crystal; space group; system; functional; remark; D(E) averaged from about 0.4 eV below to about 0.4 eV above EF [states/eV per atom]
Ca-Cu-Ga compound Ca2Cu3Ga; R-3m; -; GGA-PBEsol; -; 0.497
Ti-Ir-Cu compound TiIr2Cu; P4/mmm; -; GGA-PBEsol; doubtful: the average over energy may be far from the value at the Fermi level itself, and can even change the other way; 0.706
MgCo2Zn3Sn2; P3m1; -; TM; -; 0.494
MgHfNbC; P2/c; 2 + 2 superlattice; HSE; -; 0.421